## V5MoSi2 (P-4m2)
PET-MAD-S 1.6 (machine-learned potential) results
E_form: -0.51 eV per atom

## ReRh2 (Immm)
r2SCAN-L results
E_form: -0.11 eV per atom

## TiRh2Zn (P4/mmm)
DFT-PBEsol results
volume per atom: 13.7 Å3/atom

## lithium mercury lead telluride (Li₂HgPbTe₄) (I4̄2m)
hybrid DFT (HSE06) results
E_form: -0.52 eV per atom

## 1T-titanium disulphide, +1.12% shear, axes [112̄0] and [11̄00]
GFN1-xTB (tight binding) results
density of states N(E) averaged over approximately EF ± 0.2 eV: 1.666 states/eV per atom
⟨vF⟩: 0.493 10⁵ m/s
energy difference ΔE with respect to the unstrained lattice: 0.308 meV/atom
τ_shear: 0.508 GPa

## Ga₂BiSbO₈ (Immm)
DFT-PBEsol results
remark: without LO-TO splitting
ω_max(Γ): 722 cm-1

## Fr5CuO2Te (P4/mmm)
HISS results
remark: without LO-TO splitting
ω_max(Γ): 618 cm-1

## Ti₃SiN₂ (P6₃/mmc)
DFT (r2SCAN) results
E_form: -1.53 eV per atom

## SbH (antimony monohydride) (Ama2)
vdW-DF2 results
remark: doubtful: it relaxed to a cell whose proportions differ from the given one's by over 8%
softest optical mode frequency at q = 0 (negative if unstable): 34.35 cm-1

## NaAg2InCl6 (R3)
RS-DDH results
calculated Eg (direct): 4.498 eV

## lithium tantalum bismuth oxide (Li₂TaBiO₆) (R3), ε_biax = +0.5% in the (0001) plane
M06-HF results
calculated Eg (direct): 9.596 eV

## strontium vanadium palladium selenide (SrV₂PdSe₈) (P3̄)
hybrid DFT (HSE06) results
electron band mass: 0.55 m0

## RbNa₂TeF (P4/mmm)
SevenNet-0 (machine-learned potential) results
E_form: -1.57 eV per atom

## La3Sn (I4/mmm)
DFT-PBEsol results
product of resistivity and electron mean free path, averaged over directions: 11.21 10⁻¹⁶ Ω m²
in-plane ρ0 × λ (⊥ c): 10.49 10⁻¹⁶ Ω m²
out-of-plane (c-axis) ρλ product: 12.98 10⁻¹⁶ Ω m²
Voigt-Reuss-Hill Poisson ratio ν_VRH: 0.276
polycrystalline longitudinal sound velocity: 3.290 km/s
isotropic aggregate VS: 1.830 km/s

## TaRh₂Ru intermetallic (P4/mmm)
DFT-PBEsol results
remark: without LO-TO splitting
ω_max(Γ): 222 cm-1

## ScNbO₄ (scandium orthoniobate) (I4₁/a)
mBEEF results
remark: doubtful: it includes the strain energy of another functional's geometry
E_form: -3.35 eV per atom

## Ta₄GeC₂P (P6̄m2)
PET-OMAD-S (machine-learned potential) results
remark: without LO-TO splitting
ω_max(Γ): 642 cm-1

## Sn₃STe₂Se₃ (P1)
HSE06+D3(BJ) results
E_form: -0.36 eV per atom

## ordered Hf₀.₅Ti₀.₅S₂ (P3̄m1), ε_biax = +2.4% in the (0001) plane
r2SCAN+rVV10 results
energy difference ΔE with respect to the unstrained lattice: 12.42 meV/atom
half-trace of the in-plane stress tensor (compression negative): 3.966 GPa

## TaVAsP (Imm2)
PBEsol+DMFT results
largest persistent d-electron local moment in the paramagnet: 0.115 μ_B
largest instantaneous d-electron local moment: 1.857 μ_B
quasiparticle mass renormalisation: 1.145

## barium molybdenum oxide (Ba₃MoO₆) (C2/m)
DFT (r2SCAN) results
hole effective mass mh* harmonically averaged over directions: 1.864 m0

## Ti₂C (dititanium carbide) (P3̄1m)
PET-OMat-S (machine-learned potential) results
E_form: -0.63 eV per atom

## tin sulfide (Sn₄S₅) (I4/m), ε_biax = +2.4% in the (110) plane
vdW-DF3-opt2 results
volume per atom: 25.2 Å3/atom

## SnSi4Ge2C (Cm)
PET-OMat-S (machine-learned potential) results
remark: without LO-TO splitting
ω_max(Γ): 687 cm-1